Task: estimate the DFT-LDA result for a (10-10)-oriented surface of intermetallic La₃Pt₂NiIn₃ (P-62m, #189) (t_film = 13.1 Å).
Answer: average DOS within approximately ±0.2 eV of the Fermi level 0.850 states/eV per atom

Task: estimate the r2SCAN meta-GGA result for a (1 1 0)-oriented surface of tungsten molybdenum nitride W₃MoN₄ (Pmn2₁, #31) (t_film = 8.1 Å).
Answer: average DOS within approximately ±0.2 eV of the Fermi level 0.636 states/eV per atom

Q: What does r2SCAN+D3(BJ) give for a (10-10)-oriented surface of intermetallic Ru₃PtGa₄ (R-3m, #166) (t_film = 3.7 Å)?
A: The average DOS within approximately ±0.2 eV of the Fermi level is 0.560 states/eV per atom.

Q: What does HISS give for a (11-20)-oriented surface of intermetallic BaPtZn (P-6m2, #187) (t_film = 4.4 Å) (remark: doubtful)?
A: The average DOS within approximately ±0.2 eV of the Fermi level is 0.339 states/eV per atom.

Q: What does HSE06 hybrid DFT give for a thin (110)-oriented layer of intermetallic YSc₂Cu (ca. 8 Å thick, in the ordered crystal's own setting, outermost Sc sites occupied by Hf)?
A: The average DOS within approximately ±0.2 eV of the Fermi level is 0.440 states/eV per atom, the spin polarization near the Fermi level is -40.57 % and the maximum spin magnetic moment on a single atom is 0.366 μ_B.

Q: What does HSEsol give for a thin (110)-oriented layer of intermetallic MoIr (roughly 10 Å in thickness, corresponding to a {100} face of the cubic parent)?
A: The average DOS within approximately ±0.2 eV of the Fermi level is 0.652 states/eV per atom.

Task: estimate the rVV10 result for the (100) surface of NbAu (Cmme) (7.2 Å film).
Answer: average DOS within approximately ±0.2 eV of the Fermi level 0.650 states/eV per atom

Q: What does r2SCAN meta-GGA give for a thin (001)-oriented layer of CeClTe (thickness ~8 Å, S replacing the outermost Te atoms)?
A: The average DOS within approximately ±0.2 eV of the Fermi level is 1.817 states/eV per atom, the spin polarization near the Fermi level is 100 % and the maximum spin magnetic moment on a single atom is 1.019 μ_B.